Simulation summary

crystal	space group	system	method	remark	result
wurtzite AlN	-	complex of aluminum-site titanium and aluminum-site zinc (Ti<sub>Al</sub>–Zn<sub>Al</sub>), charge +1, spin 1/2, about Cs symmetry, nucleus: Ti with 4 N at 1.89 to 1.93 Å, part of the defect, 4.95 Å from the atom with the most spin	PBEsol on HSE06 geometries	transition-metal guests' couplings missed their lab check	⁴⁷Ti isotropic hyperfine coupling constant -2.12 MHz; axial component of the ⁴⁷Ti hyperfine tensor, (A∥ − a<sub>iso</sub>)/2 -0.21 MHz
baddeleyite-type HfO<sub>2</sub>	-	complex of hafnium-site silicon and an oxygen vacancy (Si<sub>Hf</sub>–V<sub>O</sub>), on the O site with 3 Hf neighbours at a mean 2.08 Å, net spin 0 μB at charge +2 and 1 μB at charge +1	DD-r²SCAN	one charge is never the lowest (negative U)	(2+/+) charge transition level above the VBM 4.70 eV; (2+/+) charge transition level below the CBM 1.88 eV
amorphous oxide with a metal composition of In:Ga:Zn = 3:1:2	-	O atom (bonded to 2 In and 2 Zn; 3.40 Å from the defect) at interstitial H (charge +1; as a hydroxyl; nearest metals Zn at 2.4 Å, Zn at 2.5 Å, Zn at 2.7 Å, Zn at 2.8 Å and Ga at 3.1 Å)	r2SCAN	such values missed their lab check; a learned potential made the glass	electric quadrupole coupling constant C_Q of the O-17 nucleus 1.38 MHz; EFG tensor asymmetry 0.85
zircon-type O<sub>4</sub>SiZr	-	interstitial gold atom (Au<sub>i</sub>)	G0W0@r²SCAN + r²SCAN relaxation energies	a lower state may be missing; spin-orbit coupling matters here, and is left out; less sure for a partly filled d or f shell; the carriers may be the host's own; the host's gap may be too narrow; not converged with the cell's size; not checked against measurements	(2+/+) charge transition level above the VBM 1.76 eV
indium gallium oxide (amorphous, 2 In per 1 Ga)	-	In atom (with a share of the trapped electrons; neighbours O at 2.17, 2.21, 2.23, 2.34 and 2.37 Å; nearest metal Ga at 3.08 Å; 1.86 Å from the defect) at an O vacancy (charge 0; the missing O was bonded to 2 In and 1 Ga; nearest metals Ga at 1.5 Å, In at 1.9 Å, In at 2.4 Å, In at 3.2 Å and Ga at 3.3 Å)	LAK ΔSCF on r²SCAN geometries	not checked against measurements; a learned potential made the glass	ΔBE(In 3d) relative to the In mean in the defect-free film -0.46 eV
Si<sub>0.5</sub>Ge<sub>0.5</sub>(100)-(2×1):Cl surface with one Cl bonded to each dimer atom	-	one impact of a neutral 25 eV Kr atom, incident along the normal, on a line that passes 0.53 Å from Cl 2.0 Å above the top and 1.22 Å from Ge at the top, slab at 0 K	RPBE molecular dynamics	not checked against measurements; one trajectory, not a mean	reflected Kr kinetic energy 1.47 eV; scattered Kr energy normalized to its incident energy 5.9 %
amorphous oxide with a metal composition of In:Ga:Zn = 4:1:1	-	Zn atom (bonded to 5 O at 1.97 to 2.16 Å), defect-free, quenched sample 5	r²SCAN with semicore states	such values missed their lab check; a learned potential made the glass; the sign means little, as η is near 1	⁶⁷Zn quadrupole coupling constant (C_Q) -19.2 MHz
O interstitial near the amorphous HfO<sub>2</sub>/amorphous InGa<sub>3</sub>Zn<sub>2</sub>O<sub>8</sub> interface	-	0.3 Å into the amorphous InGa3Zn2O8 from interface 1, bonded to 1 O + 2 Zn at charge +1, bonded to 2 Hf + 2 Zn at charge -2	HSE06	one site in one model	net spin magnetic moment in charge state -2 0.00 Bohr magnetons; minimum bond length at the O atom (O–Zn bond), charge state -2 1.929 Å; partial charge of the oxygen atom from intrinsic atomic orbitals, charge state -2 -1.07 e
0.25 ML O(hcp)/Ru(0001)-(2×2)	-	surface Ru atom (bonded to 9 Ru, and to Cl of the adsorbate; 1.2 Å below the adsorbate-free surface's top heavy atom; one of 4 alike) beside reacted WCl6 (split into Cl4W (on O and Ru) and 2 × Cl (on Ru)), coverage 0.99 per nm²	r²SCAN on r²SCAN+rVV10 geometries	other products may be lower	Bader atomic charge q(Ru) in the electronic ground state 0.09 e; QTAIM charge of Ru in the presence of the core hole, including the hole's charge -0.20 e; highest minus lowest initial-state Ru 3d5/2 core-level shift (CLS) among like atoms 0.29 eV
AsTa	I4<sub>1</sub>md, no. 109	freestanding [110]-oriented nanowire, 1.62 nm in diameter,, 58 atoms per repeat, as Ta29As29	RPBE on rescaled r²SCAN geometries	partly reconstructed from the ideal cut; a lower structure may have been missed	N(E<sub>F</sub>) 0.467 states/(eV atom)
hydroxylated monoclinic ZrO2(-111), with 4.5 bridging OH per nm²	-	Si atom (bonded to 2 H and 2 I, and to 2 O of the surface) of intact adsorbed SiH2I2, coverage 0.75 per nm²	HSE06 ΔSCF on r²SCAN+rVV10 geometries	its lab check passed, but had no case like this; at best metastable, as a reacted form is lower; a bond of the surface opens	Si 2p3/2 binding energy (referenced to the vacuum level of the adsorbate-free surface, calibrated to one measured line) 106.10 eV
gallium zinc oxide (amorphous, 1 Ga per 1 Zn)	-	H on metal at interstitial H (charge -1)	HSE06 on r²SCAN geometries	such values missed their lab check, which had only other elements; a learned potential made the glass; some sites aren't minima in HSE06; some sites include a lasting rearrangement of the glass; most sites probably have a lower form	size of the quadrupole coupling C_Q of ²H, mean over the 19 sites where it's bonded to 2 Zn 0.061 MHz
magnesium at the Mo(110)//bcc Ta(110) coincidence interphase boundary	-	one solute atom per 0.63 nm², matched at 9:8 surface cells, rotated by 19.5°, Ta strained by 1.1% and 1.1%	PBEsol	not checked against measurements; an idealized interface, with no sites tried inside the Ta; an atom of the conductor has entered the other material	segregation energy at the most stable site, relative to a substitutional site in bulk Mo (negative = favorable segregation) 0.14 eV
organosilicate glass (SiCOH) with CH3/Si = 1 (Si<sub>22</sub>C<sub>22</sub>O<sub>33</sub>H<sub>66</sub> model)	-	reaction Si-CH3 + H2S → Si-SH + CH4 of one molecule with one Si-CH3 bond, at one 1.84 Å bond picked as typical, with the attacked Si bonded to O at 1.62, O at 1.63, O at 1.63 and C at 1.84 Å, and the leaving C to 3 H and 1 Si at angles of 111°, 111° and 111° to the bond	r²SCAN on r²SCAN+rVV10 geometries	barely checked against measurements; the glass is a bond-switching model; probably about 0.2 eV too low, to judge by coupled cluster on molecules	E(TS) − E(free molecule) − E(empty glass) 2.58 eV; activation energy E<sub>a</sub> from the lowest-energy pre-reaction state at the bond 2.58 eV
dimerized Si(100) (2×1) with a monolayer of F, one on each dimer atom	-	surface Si atom (bonded to F and 3 Si, and to N of the adsorbate; 1.1 Å below the adsorbate-free surface's top heavy atom) beside intact adsorbed Ta(NMe2)5, coverage 0.85 per nm²	r²SCAN+rVV10	at best metastable, as a reacted form is lower	d(Si–F) 1.93 Å; shortest Si–Si bond length 2.39 Å; length of the longest silicon–silicon bond 2.55 Å; Si–N(ads) bond length 1.88 Å
(101)-oriented alpha-cristobalite SiO<sub>2</sub> with 4.9 Q3 Si-OH surface sites per nm²	-	band of the O-H stretch of OH bonded to Hf (the 2nd highest in wavenumber of 3 such; one mode per cell) at the reacting site before the step Hf-O-H* + Zr(NMe2)4 → Hf-O-Zr(NMe2)3* + HNMe2 (earlier: HfCl4 binds at O-H and loses Cl as HCl, then H2O replaces the grafted group's Cl with OH, releasing HCl (three times)), 1.6 nm² cell	rev-vdW-DF2	-	average bond length for the stretching mode 0.969 Å